| formula | symmetry | system | functional | result |
|---|---|---|---|---|
| KBiO3 | Cmcm | temperature: 300 | r²SCAN | free path beyond which half of the heat is carried at 300 K by the Boltzmann equation in r2SCAN 42.2 nm |
| AlLiB2O5 | C2/c | - | r²SCAN | free path beyond which half of the heat is carried at 300 K by the Boltzmann equation in r2SCAN 18.9 nm; share of the heat-carrying phonons' scattering that is by four-phonon collisions at 300 K by the Boltzmann equation in r2SCAN 27 % |
| YCsS2 | P63/mmc | temperature: 300 | r²SCAN | free path beyond which half of the heat is carried at 300 K by the Boltzmann equation in r2SCAN 19.8 nm |
| ZnLiNaS2 | P3m1 | temperature: 300 | r²SCAN | free path beyond which half of the heat is carried at 300 K by the Boltzmann equation in r2SCAN 22.0 nm |